Simulation summary

Task: estimate the r2SCAN + Kubo-Greenwood on PBEsol geometries result for randomly located carbon interstitial defects (C_i) in scandium trialuminide in Pm-3m (mean over directions with stationary atoms, 12.0 defects for every 100 sites of the host lattice) (remark: not checked against measurements).
Answer: residual (zero-temperature) resistivity 108 micro-ohm cm and concentration-normalised residual resistivity of the defects 9.0 μΩ cm per % of sites

Task: estimate the CCSD(T)//ωB97X-D3(BJ) result for gaseous ZrH4 (name: zirconium tetrahydride) (remark: not checked against measurements).
Answer: IP_vert 11.02 eV, adiabatic ionization energy (rearranged cation) 8.33 eV, EA (vertical) 0.63 eV, AEA 0.94 eV and vertical detachment energy of the anion 1.11 eV

Task: estimate the r2SCAN+rVV10 result for the tetragonal polymorph of ZrO2 (P42/nmc) with 3.12% of its cation sites taken by Sr and 3.12% by W (zero pressure, one Zr30SrWO64 SQS).
Answer: ⟨Z*⟩ of Sr 2.57 e, ⟨Z*⟩ of Zr 5.45 e, ⟨Z*⟩ of W 6.15 e and ⟨Z*⟩ of O -2.69 e

Q: What does r2SCAN+rVV10 give for EtSH adsorbed on bare amorphous InGaZnO4 (molecular adsorption, coverage 0.86 nm⁻²) (remark: one small patch, and a learned potential made the glass; at best metastable, as a reacted form is lower in r2SCAN+rVV10)?
A: The adsorption-induced deformation energy of the surface is 0.25 eV, the distortion energy of the adsorbate, E_dist,ads is 0.02 eV, the E_int between the deformed adsorbate and surface is -1.45 eV and the nonlocal correlation contribution to the adsorption energy (dispersion) is -0.31 eV.

Task: estimate the B3LYP-D4/C-PCM with no outer waters result for [Cr(C6H5N3)(OH)(H2O)4]²⁺ in aqueous solution (octahedral, quartet, ligand bound by 1 ring N, protonated at ring N; ligand, in any protonation state: benzotriazole).
Answer: d(Cr–N_ring) 2.047 Å, d(Cr–OH) 1.854 Å, length of the shortest Cr–OH₂ bond 2.023 Å and Cr–H2O bond length (max) 2.083 Å

Task: estimate the r2SCAN+rVV10 result for a full inhibitor layer of ethanol (bound by EtOH + OH* → C2H5O* + H2O) on amorphous SiO2 with 4.1 OH per nm² (1.45 nm² cell, 3.4 molecules per nm²) (remark: one patch of a glass that a learned potential made; the slab has a lower form; this layer may not form).
Answer: vacuum-aligned highest occupied level of the slab -6.82 eV and lowest unoccupied level of the slab relative to vacuum -1.16 eV

Q: What does r2SCAN+rVV10 give for the etch step (*Si)2(*SiCl)Si• + XeF2(g) → (*Si)2(*SiCl)SiF + XeF(g) (the dangling bond taking F from XeF2) on Si(100)-(2×1), with one Cl on each dimer atom (1.18 nm² cell) (remark: this method missed its lab check on barriers; no saddle was found; semilocal DFT tends to lower or remove radicals' barriers)?
A: The energy barrier measured from the path's initial state is 0.00 eV and the effective activation energy E_a,eff (largest rise from any state to any subsequent state, desorption included) is 0.18 eV.

Q: What does r2SCAN meta-GGA give for Ca and Zr co-doped wurtzite GaN (12.5% and 12.5% of cation sites, respectively) (zero stress, one Ga36Ca6Zr6N48 special quasirandom structure (SQS), single-domain) (remark: not checked against measurements)?
A: The piezoelectric coefficient e33 is 1.35 C/m², the piezoelectric coefficient e31 is -0.46 C/m², the piezoelectric coefficient e15 is -0.25 C/m² and the piezoelectric stress constant e31,f of a clamped thin film is -1.06 C/m².

Q: What does rev-vdW-DF2//r2SCAN+rVV10 give for the reaction SiMe2(nBu)(NMe2) → C8H20NSi* + H* (by C-H scission; SiMe2(nBu)(NMe2) = butyl(dimethylamino)dimethylsilane) on clean (110) surface of tungsten (in-plane cell area 1.13 nm²) (remark: not checked against measurements)?
A: The energy change from isolated reactants to adsorbed products, surface annealed is -2.44 eV.

Q: What does r2SCAN+rVV10 give for rutile-phase TiO2 containing 2 Al in place of Ti and 1 vacant O site per 16 formula units (lowest arrangement found, (001) film at 0% biaxial strain, space group Fmm2) (remark: not checked against measurements)?
A: The CN_eff(Ti) is 5.6, the greatest distance of any Ti atom from its ideal site is 0.39 Å and the greatest distance of any O atom from its ideal site is 0.18 Å.

Task: estimate the r2SCAN ΔSCF on r2SCAN+rVV10 geometries result for a surface O atom (bonded to 2 Al, and to Hf of the adsorbate; accepting an H bond from O; level with the adsorbate-free surface's top heavy atom) beside the adsorbed product of the step O-H* + HfI4 → O-HfI3* + HI on hydroxyl-terminated α-Al2O3(0001) at a bridging OH coverage of 15.3 nm⁻² (coverage = 0.73/nm2) (remark: its lab check passed, but had no case like this; the product may have lower forms).
Answer: O 1s XPS binding energy referred to the vacuum level of the surface before adsorption and calibrated to a single measured peak 534.13 eV, O 1s chemical shift referenced to the substrate's own O 1s line -0.12 eV, initial-state O 1s chemical shift referenced to the substrate signal 0.28 eV and final-state (screening) contribution to the O 1s binding energy shift from the substrate line -0.40 eV

Task: estimate the r2SCAN meta-GGA result for Pmmn Cu3Al(100) with one adsorbed O atom per cell (92 Å² surface cell, with the a axis shorter than b) (remark: not checked against measurements).
Answer: fraction of reflected electrons with conserved in-plane wavevector 0.67 and fraction of electron reflection that is interband 0.36